Computed values

r2SCAN gives BeAg2F4 (#121) a strong-absorption onset (α = 10 μm⁻¹) of 5.019 eV, a reflectance at 589 nm of 6.007 %, an index of refraction at 589 nm of 1.649, an extinction coefficient k at 589 nm of 0.002, an index of refraction at 193 nm of 1.749 and an extinction coefficient k at 193 nm of 0.529.